DFT results

crystal	case	functional	remark	result
Mo(110) with adsorbed CCHC(O)CHCC	-	r²SCAN+rVV10//rev-vdW-DF2	the same calculation in rev-vdW-DF2 missed its lab check	ΔE$_{f}$ (vs. CH$_{4}$(g), H$_{2}$O(g), H$_{2}$(g)) 5.52 eV
Ni(cyclo[C(CHCH$_{3}$)CHCHCHCH])* on Ni(111)	-	r²SCAN+rVV10//rev-vdW-DF2	the same calculation in rev-vdW-DF2 missed its lab check	ΔE$_{f}$ (vs. Ni(s), CH$_{4}$(g), H$_{2}$(g)) 7.58 eV
O adatom on Ir(111) precovered with 1.9 CH$_{2}$CHCH$_{2}$ per nm²	lateral cell area: 1.03 nm²	rev-vdW-DF2	this method missed its lab check on clean surfaces	formation energy referenced to gas-phase H$_{2}$O and H$_{2}$ 0.46 eV; adsorption energy difference from the bare surface (positive if weaker) 0.02 eV
SiClF adspecies on the Si termination of NiSi$_{2}$(111)	-	rev-vdW-DF2	this method missed its lab check	formation energy referenced to gas-phase HF, SiH$_{4}$, HCl and H$_{2}$ -2.23 eV